Calculated properties

With r²SCAN+U, we obtain for LaCuTa2O7Br (P4/mmm) an E_above_hull of 45 meV per atom, a density of 7.06 g/cm³ and an E_form (SOC) of -2.834 eV/atom. With r2SCAN meta-GGA, we obtain for C8H16LiNO (P-1) a r2SCAN-calculated gap in the absence of spin-orbit effects of 3.22 eV. Calculations on Ca3Y2ScTe6 (calcium yttrium scandium telluride) (C2/m, monoclinic) with r²SCAN+rVV10 yield a ΔHf of -1.67 eV/atom. Calculations on the Sc-Ni-Sn compound ScNi2Sn (P63/mmc, hexagonal) with r2SCAN meta-GGA yield a Sc-3d N(EF) per eV per Sc atom of 0.25, a Ni-3d N(EF) per eV per Ni atom of 0.35, a Sn-5s N(EF) per eV per Sn atom of 0.012 and a Sn-5p N(EF) per eV per Sn atom of 0.24. Calculations on the Nb-Cr compound Nb2Cr (I4/mmm, tetragonal) with r2SCAN meta-GGA yield a real part of the dielectric function at 633 nm of -0.34 and an absorptive part ε2 of the complex permittivity for 633 nm light of 32. Calculations on C7H4O3Pb (P21/c, monoclinic) with r²SCAN+rVV10 yield a number of 6s electrons per lead atom in filled states of 1.9, a VBM-referenced center of mass of the occupied Pb 6s partial DOS of -5.69 eV, a number of 6p electrons per lead atom in filled states of 0.9, a VBM-referenced center of mass of the occupied Pb 6p partial DOS of -3.84 eV, a number of 1s electrons per hydrogen atom in filled states of 0.7 and a VBM-referenced center of mass of the occupied H 1s partial DOS of -5.94 eV. With r2SCAN meta-GGA, we obtain for rock-salt thulium phosphide an absorptive part of the interband relative permittivity at 3 eV of 8.8 and an absorptive part of the interband relative permittivity at 5 eV of 9.0. Calculations on the Sc-Mg-Zr compound Sc3Mg2Zr (P4/mmm, tetragonal) with r2SCAN meta-GGA yield a dNN(Sc–Mg) of 3.18 Å and a dNN(Sc–Zr) of 3.18 Å.